DFT results

We ran WC on the tetragonal LaBiO2Te (100) surface [No. 107] (t_film = 8.1 Å) (remark: doubtful: it includes the strain energy of another functional's geometry) and found that its surface energy is 0.78 J/m2.